First-principles data

SrGaAlTe2S2 (Pnc2)
functional: r2SCAN+D3(BJ)-ATM
ΔHf: -1.2 eV atom⁻¹

Ca2Zn3Si (R-3m)
functional: HSE06
cell volume per atom: 20 Å³ per atom

Ba2AsCl (R-3m), lattice fixed to that of Ba2PCl
functional: rSCAN
calculated Eg (direct): 1.252 eV

CsRbNa2S2 (P4mm)
functional: SG4
total (electronic + ionic) dielectric constant: 9

In2Al3P5 (I-4m2)
functional: PBE0
calculated band gap: 2.8 eV

TaGaP (P4/nmm), on the lattice of TaSiP
functional: r²SCAN
remark: without LO-TO splitting
highest optical phonon frequency at Γ: 359 cm-1

WMo (Fd-3m)
functional: r²SCAN
intrinsic resistivity at 300 K: 6 micro-ohm cm

Mg3Zn2O5 (I4/mmm), under an applied pressure of 3 GPa
functional: r²SCAN
ΔV/V: -1.591 %

HfZrNbN2 (R3m)
functional: r²SCAN
intrinsic resistivity at 300 K: 28 micro-ohm cm

Hf2TaVS4Se4 (C2/m)
functional: LDA
magnetization M: 0.1 μ_B/atom

CdMg3O4 (R3m)
functional: PBEsol+U
mh* (harmonic average over directions): 1.086 m0

HfZrB4 (Pmma), superlattice with a 2 + 2 repeat
functional: GGA-PBEsol
cell volume per atom: 10 Å³ per atom

Cd4PbS5 (I4/mmm)
functional: rev-vdW-DF2
remark: doubtful: it includes the strain energy of another functional's geometry
ΔHf: -0.6 eV atom⁻¹

MgZn3F8 (Immm)
functional: TM
cell volume per atom: 11 Å³ per atom

Ga4PSb3 (Cm), -2.4% (001) biaxial strain
functional: r²SCAN
cell volume per atom: 26 Å³ per atom

Bi3S3O2 (I4/mmm), +0.8% biaxial strain in the (001) plane
functional: rVV10
remark: without LO-TO splitting
highest optical phonon frequency at Γ: 487 cm-1